Calculations on MoNbAl<sub>6</sub> (space group #65) with DFT (r2SCAN) yield a room-temperature resistivity of 58.7 μΩ·cm.
With DFT-PBEsol, we obtain for ScYPt<sub>2</sub> (space group #38) a room-temperature resistivity of 21.6 μΩ·cm.
With DFT-PBEsol, we obtain for ordered Ba<sub>0.5</sub>Ca<sub>0.5</sub>IrN (space group #115) a room-temperature resistivity of 5.8 μΩ·cm.
Calculations on ordered CuSn<sub>0.5</sub>Si<sub>0.5</sub>P<sub>2</sub> (space group #82) with DFT-PBEsol yield a room-temperature resistivity of 33.1 μΩ·cm.
With DFT-PBEsol, we obtain for CaPt<sub>3</sub>P (space group #99) a room-temperature resistivity of 23.9 μΩ·cm.
Calculations on Pt<sub>3</sub>Zn (space group #123) with DFT-PBEsol yield a room-temperature resistivity of 10.8 μΩ·cm.
Calculations on TiTa<sub>5</sub>C<sub>3</sub> (space group #146) with DFT-PBEsol yield a room-temperature resistivity of 37.4 μΩ·cm.
With DFT (r2SCAN), we obtain for Ta<sub>2</sub>CoAl<sub>3</sub> (space group #166) (at 10 GPa) a room-temperature resistivity of 32.9 μΩ·cm.